Simulation summary

BaSi, (100) thin film, ≈7 Å thick, Ba → Ca substitution at the outermost Ba sites by GGA-PBEsol => nearest-neighbor distance averaged over all atoms 2.787 angstrom, vertical distance between the top and bottom atoms 4.586 angstrom, shortest interatomic distance between a substituted site and the remainder of the film 3.032 angstrom
YTlGe in Cmcm, (010) facet, t_film = 15.5 Å by GGA-PBE => nearest-neighbor distance averaged over all atoms 2.970 angstrom, film thickness (nucleus to nucleus) 13.51 angstrom, minimum interatomic distance 2.905 angstrom
Li3InGa in R3m, (11-20) facet, t_film = 9.2 Å by GGA-PBE => nearest-neighbor distance averaged over all atoms 2.733 angstrom, film thickness (nucleus to nucleus) 7.543 angstrom, minimum interatomic distance 2.688 angstrom
CoPAs2Cl2 in C2, sheet, 2 layers by rev-vdW-DF2 => nearest-neighbor distance averaged over all atoms 2.231 angstrom, vertical distance between the top and bottom atoms 11.16 angstrom, mean interlayer distance 6.641 angstrom
Pd2GeSi in Pmn21, (100) facet, t_film = 5.2 Å by GGA-PBE => nearest-neighbor distance averaged over all atoms 2.438 angstrom, film thickness (nucleus to nucleus) 3.356 angstrom, minimum interatomic distance 2.391 angstrom
Cs2InAlBr4Cl2 in I4/mmm, (100) surface, 7.9 Å film by GGA-PBEsol (remark: doubtful: the cells may differ in a second way, such as a distortion that only some of them made, so their differences needn't come from the stated change) => nearest-neighbor distance averaged over all atoms 2.653 angstrom, film thickness (nucleus to nucleus) 8.201 angstrom, minimum interatomic distance 2.172 angstrom
chalcopyrite CuGaS2, (110) facet, t_film = 7.5 Å by r²SCAN => nearest-neighbor distance averaged over all atoms 2.231 angstrom, film thickness (nucleus to nucleus) 6.296 angstrom
hcp Cu, (10-11) facet, t_film = 3.9 Å by GGA-PBE => nearest-neighbor distance averaged over all atoms 2.516 angstrom, film thickness (nucleus to nucleus) 2.214 angstrom, minimum interatomic distance 2.498 angstrom